Computed values

r2SCAN predicts that La2ScTiS6 (P2_1/c) has an elastic constant C11 of 102 GPa, an elastic constant C12 of 67.0 GPa, an elastic constant C13 of 50.5 GPa, an elastic constant C22 of 141 GPa, an elastic constant C23 of 59.6 GPa and an elastic constant C33 of 144 GPa.
r2SCAN gives Zr3Pd4As4 (Pm) an elastic constant C46 of -0.1 GPa.
r2SCAN gives Ba2Ca(BO3)2 (C2/m) an elastic constant C44 of 19.7 GPa, an elastic constant C55 of 32.2 GPa, an elastic constant C66 of 47.9 GPa, an elastic constant C15 of 24.9 GPa, an elastic constant C25 of -0.5 GPa and an elastic constant C35 of 0.1 GPa.
r2SCAN predicts that CaPd3F9 (Cc) has an elastic constant C11 of 72.0 GPa, an elastic constant C12 of 37.4 GPa, an elastic constant C13 of 35.9 GPa, an elastic constant C22 of 49.0 GPa, an elastic constant C23 of 24.0 GPa and an elastic constant C33 of 75.2 GPa.
r2SCAN gives La6MgRu2 (C2/m) an elastic constant C46 of -4.1 GPa.
r2SCAN gives Cu2Au2Zn (C2/m) an elastic constant C44 of 39.2 GPa, an elastic constant C55 of 33.0 GPa, an elastic constant C66 of 53.6 GPa, an elastic constant C15 of 22.0 GPa, an elastic constant C25 of -3.7 GPa and an elastic constant C35 of -10.8 GPa.
r²SCAN+rVV10 predicts that CaBiS2F (P4/nmm) has an elastic constant C11 of 131 GPa, an elastic constant C12 of 52.4 GPa, an elastic constant C13 of 34.8 GPa, an elastic constant C33 of 83.1 GPa, an elastic constant C44 of 14.8 GPa and an elastic constant C66 of 64.1 GPa.
r2SCAN predicts that RuIr3O8 (Immm) has an elastic constant C11 of 640 GPa, an elastic constant C12 of 202 GPa, an elastic constant C13 of 203 GPa, an elastic constant C22 of 532 GPa, an elastic constant C23 of 80.8 GPa and an elastic constant C33 of 514 GPa.
r2SCAN gives ZnTaO3F (P-1) an elastic constant C24 of 23.3 GPa, an elastic constant C25 of 9.6 GPa, an elastic constant C26 of -22.8 GPa, an elastic constant C34 of 29.5 GPa, an elastic constant C35 of 36.3 GPa and an elastic constant C36 of -31.3 GPa.
r2SCAN predicts that Mg3Ir2PdIn3 (P-62m) has an elastic constant C11 of 191 GPa, an elastic constant C12 of 108 GPa, an elastic constant C13 of 72.8 GPa, an elastic constant C33 of 132 GPa and an elastic constant C44 of 43.9 GPa.
r2SCAN gives MgZr2N (R3m) an elastic constant C11 of 214 GPa, an elastic constant C12 of 54.1 GPa, an elastic constant C13 of 55.7 GPa, an elastic constant C33 of 179 GPa, an elastic constant C44 of 45.7 GPa and an elastic constant C14 of 6.0 GPa.
r²SCAN+rVV10 predicts that ordered InSb0.5P0.5 (P-4m2) has an elastic constant C11 of 98.5 GPa, an elastic constant C12 of 25.0 GPa, an elastic constant C13 of 44.0 GPa, an elastic constant C33 of 80.4 GPa, an elastic constant C44 of 33.6 GPa and an elastic constant C66 of 17.7 GPa.